Compound; Symmetry; Case; Functional; Calculated band gap [eV]
MgSrS2O8; R-3; +3% biaxial strain in the (0001) plane; HSE; 7.82
CdZn2Ti3; Cmmm; -; HSE; 0.00